Calculated properties

When WCoGe2Si2 in P4/mmm is calculated with HSEsol+SOC, the DOS near EF (about ±0.4 eV) is 0.175 states/eV per atom.
We ran r2SCAN+rVV10 on Cl substituting for S (site 2 of 4) in TaMoS2Te2 in P3m1 (1 in 12) and found that its DOS near EF (about ±0.4 eV) is 0.464 states/eV per atom, its electron spin polarization in an energy window around EF is 2.72 %, its net μ_spin per cell is 0.279 μ_B and its maximum spin magnetic moment on a single atom is 0.339 μ_B.
When a neutral Al monovacancy (next to 8 Al, 1 Mo and 3 Nb) in Ta-Nb-Mo-Al compound TaNbMoAl9 in Cm (36-site supercell) is calculated with r²SCAN, the DOS near EF (about ±0.4 eV) is 0.215 states/eV per atom, the net μ_spin per cell is 0.000 μ_B and the maximum spin magnetic moment on a single atom is 0.000 μ_B.
When Ni2 S3 Se1 in P-3m1 is calculated with r²SCAN, the DOS near EF (about ±0.4 eV) is 0.395 states/eV per atom.
We ran BEEF-vdW on substitutional Te on the Sb site in barium zinc antimonide (BaZn2Sb2) in I4/mmm (site fraction 1/10) and found that its DOS near EF (about ±0.4 eV) is 0.157 states/eV per atom.
When a neutral N monovacancy in nickel indium nitride (Ni6In2N) in Fm-3m (36-site supercell) is calculated with HSEsol (remark: doubtful: the average over energy may be far from the value at the Fermi level itself, and can even change the other way), the DOS near EF (about ±0.4 eV) is 0.368 states/eV per atom.
We ran HISS on substitutional Ge on the Bi site in barium bismuth oxide (Ba3BiO) in Pm-3m (site fraction 1/8) (remark: doubtful) and found that its DOS near EF (about ±0.4 eV) is 0.517 states/eV per atom.
When substitutional Re on the Mn site in Y-Mn-Ni compound Y3Mn2Ni7 in C2/m (site fraction 1/6) is calculated with HSE06, the DOS near EF (about ±0.4 eV) is 0.409 states/eV per atom, the electron spin polarization in an energy window around EF is -20.42 %, the net μ_spin per cell is 24.15 μ_B and the maximum spin magnetic moment on a single atom is 3.852 μ_B.